crystal  symmetry  case  theory  calculated E<sub>gap</sub> [eV]
CsMgBi  P4/nmm  (100) slab, film thickness 12.5 Å  HSE12s  0.9
Ti<sub>6</sub>InGaO<sub>2</sub>  Amm2  -  DFT (r2SCAN)  0.0
SnGeS<sub>2</sub>Se<sub>2</sub>  Cm  two-dimensional (2D) nanosheet, 1L  PBEsol+D3(BJ)  0.5
Mn<sub>2</sub>Rh<sub>3</sub>Sb  P-3m1  (11-20) slab, film thickness 8.7 Å  hybrid DFT (HSE06)  0.0
NaLiZnO<sub>2</sub>  C2/m  (100) slab, film thickness 10.5 Å  r2SCAN+D3(BJ)  2.3
In4AlAsSb4  Imm2  (010) surface, 9.0 Å film  hybrid DFT (HSE06)  1.2
Ca<sub>2</sub>CdO<sub>3</sub>  P-3m1  (10-10) slab, film thickness 8.8 Å  HSEsol  1.8
BeP2  P21/c  -  HSE12s  1.7